{"formula": "Mo3Se4", "sg": "R-3", "xc": "r2SCAN", "Mo phonon band center [1/cm]": 187, "Se phonon band center [1/cm]": 155}
{"formula": "Al2 Ca1 Se4", "sg": "Cccm, no. 66", "xc": "r2SCAN+rVV10", "Ca phonon band center [1/cm]": 128, "Al phonon band center [1/cm]": 315, "Se phonon band center [1/cm]": 144}
{"formula": "Al1 La3 Se7 V1", "sg": "P6₃, no. 173", "xc": "r2SCAN+rVV10", "La phonon band center [1/cm]": 104, "Al phonon band center [1/cm]": 321, "V phonon band center [1/cm]": 190, "Se phonon band center [1/cm]": 140}
{"formula": "Dy1 Li1 O2", "sg": "Pnma, no. 62", "xc": "r2SCAN", "Li phonon band center [1/cm]": 417, "Dy phonon band center [1/cm]": 142, "O phonon band center [1/cm]": 396}
{"formula": "Bi2ZnCoO6", "sg": "R3", "xc": "r2SCAN+U", "Bi phonon band center [1/cm]": 106, "Zn phonon band center [1/cm]": 173, "Co phonon band center [1/cm]": 323, "O phonon band center [1/cm]": 387}
{"formula": "lanthanum formate (La(HCO₂)₃)", "sg": "R3m, no. 160", "xc": "r2SCAN", "La phonon band center [1/cm]": 135, "H phonon band center [1/cm]": 1651, "C phonon band center [1/cm]": 906, "O phonon band center [1/cm]": 468}
{"formula": "Na2NiO2", "sg": "Cmc21", "xc": "r2SCAN+U", "Na phonon band center [1/cm]": 215, "Ni phonon band center [1/cm]": 279, "O phonon band center [1/cm]": 428}
{"formula": "Fe1 O4 Ru1", "sg": "I4₁md, no. 109", "xc": "r2SCAN+U", "Fe phonon band center [1/cm]": 230, "Ru phonon band center [1/cm]": 252, "O phonon band center [1/cm]": 451}
{"formula": "Cu4In3AlSe8", "sg": "P1", "xc": "r2SCAN", "Cu phonon band center [1/cm]": 113, "In phonon band center [1/cm]": 122, "Al phonon band center [1/cm]": 300, "Se phonon band center [1/cm]": 156}
{"formula": "ZnAs2O4", "sg": "P21/c", "xc": "r2SCAN+rVV10", "Zn phonon band center [1/cm]": 181, "As phonon band center [1/cm]": 236, "O phonon band center [1/cm]": 445}
{"formula": "Ge1 Mo1 O6 Sc1", "sg": "P4₂nm, no. 102", "xc": "r2SCAN+U", "Sc phonon band center [1/cm]": 281, "Ge phonon band center [1/cm]": 260, "Mo phonon band center [1/cm]": 255, "O phonon band center [1/cm]": 466}
{"formula": "ordered Sr₀.₈Ca₀.₂S", "sg": "I4/mmm, no. 139", "xc": "r2SCAN+rVV10", "Sr phonon band center [1/cm]": 127, "Ca phonon band center [1/cm]": 161, "S phonon band center [1/cm]": 205}